Si–N bond scission by NH<sub>4</sub>⁺/HF<sub>2</sub>⁻ in water for the Si(NHSiH<sub>3</sub>)(NH<sub>2</sub>)<sub>2</sub>-NHSiH<sub>3</sub> cluster model of silicon nitride (3 more waters included explicitly, 1 mol dm⁻³ etchant with its components already associated, proceeds associatively) was studied in PBE0-D3(BJ)/SMD//B3LYP-D4 (remark: this method missed its lab check), where its reactant-complex free energy at 25 °C, referenced to the free reactants equals 4.2 kJ mol⁻¹, its G(TS1) − G(separated reactants) for Si–F formation at 25 °C equals 23.4 kJ mol⁻¹, its ΔG(INT1, adduct) at 25 °C relative to separated reactants equals -40.0 kJ mol⁻¹, its Gibbs free energy of the second transition state (H transfer) relative to the separated reactants at 25 °C equals -29.0 kJ mol⁻¹, its free energy of intermediate 2 (an adduct) with respect to the isolated reactants at 25 °C equals -30.0 kJ mol⁻¹ and its ΔG(TS3, Si–F formation) vs. separated reactants at 25 °C equals 7.8 kJ mol⁻¹. non-polar orthorhombic (Pbcn) Hf0.5Zr0.5O2 with Ti on 12.5% of the cation sites (clamped to the polar phase's (001) plane at -2% biaxial strain, in its own lowest orientation, one quasi-random Hf14Zr14Ti4O64 cell) was studied in HSE06 on r2SCAN+rVV10 geometries (remark: not checked against measurements), where its theoretical band gap (counting any defect levels) equals 5.10 eV.